Computed values

| Compound | Symmetry | Case | Functional | Remark | Result |
|---|---|---|---|---|---|
| quartz (silicon(IV) oxide) | P3_221, no. 154 | germanium-boron pair (Ge(Si)–B(Si)), net spin moment: 2 μB for charge +1, 1 μB for charge 0, metastable defect configuration for charge 0 | HSE06 | the carrier changes its orbital on the way; from an extrapolated curve; such barriers missed their lab check, and real ones can be far lower | Marcus capture barrier (hole capture at charge 0) 0.14 eV |
| 3C-carborundum | - | platinum atom occupying a silicon lattice site (Pt(Si)), total magnetic moment 0 μB for q = +2 and 1 μB for q = +1 | HISS | the same atoms are lower as another defect; the carrier changes its orbital on the way; such barriers missed their lab check, and real ones can be far lower | Marcus capture barrier (electron capture at charge +2) 2.02 eV; classical capture barrier from the configuration-coordinate curves (hole capture at charge +1) 0.29 eV; Marcus capture barrier (hole capture at charge +1) 0.24 eV |
| c-elemental silicon | - | chromium-gallium pair (Cr(i)–Ga(Si)), total magnetic moment 4 μB for q = +1 and 5 μB for q = 0 | HSE06 | the carrier changes its orbital on the way; such barriers missed their lab check, and real ones can be far lower | Marcus capture barrier (electron capture at charge +1) 2.26 eV; Marcus capture barrier (hole capture at charge 0) 0.13 eV |
| β-gallium sesquioxide | - | vacancy-carbon pair (v(O)–C(O)), first O site 4-coordinate by Ga, mean 2.01 Å, second O site 3-coordinate by Ga, mean 1.87 Å, spin-only moments 1 μB (charge +3) and 0 μB (charge +2) | HISS | one charge is never the lowest (negative U); the pair isn't bound at some charges; the host also self-traps holes; such barriers missed their lab check, and real ones can be far lower | Marcus capture barrier (hole capture at charge +2) 0.03 eV |
| A-lanthanum sesquioxide | - | carbon atom occupying a lanthanum lattice site (C(La)), net spin moment: 1 μB for charge 0, 0 μB for charge -1, metastable defect configuration for charge 0 | HSE06 | it has rearranged away from the named sites; one charge is never the lowest (negative U); other motions may carry the capture; one vibration describes it poorly; such barriers missed their lab check, and real ones can be far lower | Marcus capture barrier (electron capture at charge 0) 0.06 eV |
| anatase (titanium(IV) oxide) | - | scandium atom occupying a titanium lattice site (Sc(Ti)), total magnetic moment 1 μB for q = 0 and 0 μB for q = -1 | DD-r2SCAN | the same atoms are lower as another defect; from an extrapolated curve; such barriers missed their lab check, and real ones can be far lower | Marcus capture barrier (electron capture at charge 0) 0.48 eV |
| baddeleyite (zirconium(IV) oxide) | - | carbon atom occupying an oxygen lattice site (C(O)), O site, CN = 3 (Zr), d_avg = 2.09 Å, M = 0 μB (q = +6), 1 μB (q = +5) | r²SCAN | it has rearranged away from the named sites; one charge is never the lowest (negative U); an unsure charge correction; the host also self-traps holes; from an extrapolated curve; such barriers missed their lab check, and real ones can be far lower | Marcus capture barrier (hole capture at charge +5) 0.03 eV |